{"compound": "K2SrSnCl6", "space_group": "R3", "system": "Na on the K site (Na_K) (site 2 of 2), 1 in 6", "method": "DD-RSH-CAM", "calculated largest energy gap near the Fermi level [eV]": 6.069, "calculated HOMO-LUMO energy gap ΔEHL [eV]": 6.069}
{"compound": "(010)-oriented BaScAuTe3 surface", "space_group": "P21/m", "system": "13.0 Å film", "method": "HSEsol", "electron affinity [eV]": 3.43}
{"compound": "Rb2CoS2", "space_group": "Ibam", "method": "DFT-PBEsol", "remark": "not the ground state", "density of electronic states g(E) within roughly 0.4 eV on either side of the Fermi level [states/eV per atom]": 0.597, "spin polarisation of the electronic states near the Fermi level [%]": -74.72, "max. atomic spin moment ms [μ_B]": 2.173}
{"compound": "NaMg2AlS4", "space_group": "I-42m", "method": "WC", "Hill shear modulus [GPa]": 12.28, "VRH Young's modulus [GPa]": 33.24, "single-crystal elastic constant C11 [GPa]": 86.85, "single-crystal elastic constant C12 [GPa]": 39.17, "single-crystal elastic constant C13 [GPa]": 42.08, "single-crystal elastic constant C33 [GPa]": 32.72}
{"compound": "(11-20)-oriented BaMnP2Se8 surface", "space_group": "P-3", "system": "9.1 Å film", "method": "DFT (r2SCAN)", "mean nearest-neighbour distance [Å]": 2.328, "vertical distance between the film's topmost and bottommost nuclei [Å]": 10.36, "minimum distance between any two atoms [Å]": 2.134}
{"compound": "InAlTe3", "space_group": "Cmc21", "method": "r2SCAN+D3(BJ)-ATM", "orientationally averaged effective hole mass (harmonic average) [m_e]": 0.684}
{"compound": "(100)-oriented Cs2GeF2Cl4 surface", "space_group": "I4/mmm", "system": "7.0 Å film", "method": "DFT-PBEsol", "VBM depth below vacuum [eV]": 6.76}
{"compound": "(111)-oriented La6In2N surface", "space_group": "Fm-3m", "system": "11.6 Å film", "method": "HISS", "calculated energy band gap [eV]": 0.00}
{"compound": "CaAl4O7", "space_group": "C2/c", "system": "Fe substituting for Al (site 2 of 2), 1 in 16", "method": "DFT (r2SCAN)", "remark": "doubtful: the cell isn't fully relaxed", "calculated largest energy gap near the Fermi level [eV]": 2.712, "calculated HOMO-LUMO energy gap ΔEHL [eV]": 2.712}
{"compound": "Hf3Nb3TiC7", "space_group": "Cm", "system": "neutral Hf-site vacancy (V_Hf) (site 1 of 3), 42-atom cell, from the pure elements", "method": "r2SCAN+SOC", "remark": "doubtful: it includes the strain energy of another functional's geometry", "E_f [eV]": 7.88}
{"compound": "(110)-oriented TiVCoAl surface", "space_group": "F-43m", "system": "8.4 Å film", "method": "DFT (LDA)", "remark": "doubtful: it includes the strain energy of another functional's geometry", "surface energy σ [J/m²]": 2.50}
{"compound": "ordered Mo0.5W0.5PO4F", "space_group": "P-1", "method": "DFT (r2SCAN)", "remark": "doubtful: it includes the strain energy of another functional's geometry", "energy of mixing ΔE_mix (reference states: WPO4F and MoPO4F, both in space group C2/c) [meV atom⁻¹]": -68.34}
{"compound": "sodium tetrachlorogallate", "space_group": "P212121", "method": "hybrid DFT (HSE06)", "remark": "doubtful: it includes the strain energy of another functional's geometry", "formation enthalpy [eV/atom]": -1.53}
{"compound": "Hf6AgSb2", "system": "(10-10) film, about 13 Å thick (on the ordered crystal's own axes)", "method": "DFT-PBEsol", "density of electronic states g(E) within roughly 0.2 eV on either side of the Fermi level [states/eV per atom]": 0.938}
{"compound": "In2Al5Sb7", "space_group": "I-4m2", "system": "Cd substituting for Al (site 3 of 3), 1 in 10", "method": "DFT-PBEsol", "substitution energy E_sub [eV]": 0.66}
{"compound": "LaPt2Zn4", "space_group": "P42/mnm", "method": "DFT-PBEsol", "lowest Γ-point phonon frequency excluding acoustic modes (imaginary reported as negative) [cm-1]": 53.00}
{"compound": "(010)-oriented GaAlS3 surface", "space_group": "Pnma", "system": "7.1 Å film", "method": "DFT (r2SCAN)", "VBM depth below vacuum [eV]": 6.95}
{"compound": "(100)-oriented Ta4AlGe surface", "space_group": "I422", "system": "9.4 Å film", "method": "DFT-PBEsol", "surface energy σ [J/m²]": 2.82}
{"compound": "Al2NP", "space_group": "Cm", "method": "B3PW91", "calculated largest energy gap near the Fermi level [eV]": 1.372, "calculated HOMO-LUMO energy gap ΔEHL [eV]": 1.372}
{"compound": "ZrTi2Re8Al", "space_group": "P3m1", "method": "DFT (LDA)", "remark": "doubtful: it includes the strain energy of another functional's geometry", "formation enthalpy [eV/atom]": -0.16}
{"compound": "RhCo3Ni2", "space_group": "P3m1", "method": "DFT (r2SCAN)", "atomic volume [Å³ per atom]": 11.3}
{"compound": "(001)-oriented ScWN3 surface", "space_group": "P21/m", "system": "7.5 Å film", "method": "hybrid DFT (HSE06)", "calculated energy band gap [eV]": 3.15}
{"compound": "MgGeF4", "space_group": "P1", "system": "sheet, 2 layers", "method": "HLE16", "electron affinity [eV]": 2.40}
{"compound": "ScTe", "space_group": "P63/mmc", "system": "Se substituting for Te (site 2 of 2), 1 in 16", "method": "DFT (r2SCAN)", "density of electronic states g(E) within roughly 0.4 eV on either side of the Fermi level [states/eV per atom]": 0.670}